HfZrO$_{4}$ in Pc, No. 7, W$_{\mathrm{Hf}}$–H$_{\mathrm{i}}$, orthorhombic (polar), alternately stacked (001) planes of Hf and Zr, defect charge 0, C1 point symmetry | HSE06 at r2SCAN's lattice | H–W bond length at the defect: 1.653 Å